* orthorhombic GeSb2SeTe3 (space group #44): PET-OMat-S (machine-learned potential) (remark: without LO-TO splitting) highest zone-center phonon 210 cm-1
* α′-FeCo: AM05 density of states within about 0.2 eV of the Fermi level 0.819 states/eV per atom, mean Fermi velocity 3.601 10⁵ m/s, spin polarisation near the Fermi level -62.04 %, largest spin moment on one atom 2.744 μB [experimental value: ordered moment 2.9 μB (for Fe, ordered alloy, neutron diffraction and magnetometer)]